Computed values

triclinic Cu2VS2 [P1, No. 1] by r2SCAN+rVV10 -> E_form -0.63 eV/atom
Zn4SiN4 [P42/nmc] by r2SCAN -> E_form -0.19 eV/atom
monoclinic ScWAs3 [Cm, No. 8] by r2SCAN+rVV10 -> E_form -0.62 eV/atom
Rb2K2ZrPo4 [P4/nmm] by r2SCAN -> E_form -0.88 eV/atom
monoclinic LaNb3Ga2B4 [P2/c, No. 13] by r2SCAN -> E_form -0.79 eV/atom
cubic ZnSb2Te4 [Fd-3m, No. 227] by HSEsol -> E_form -0.15 eV/atom
cubic Ag4WTe4 [P-43m, No. 215] by r2SCAN+rVV10 -> E_form 0.22 eV/atom
tetragonal calcium iodide [P4_2/mnm, No. 136] by r2SCAN+rVV10 -> E_form -1.80 eV/atom [observed: CaI2 (P-3m1): formation enthalpy -533 kJ/mol (298 K)]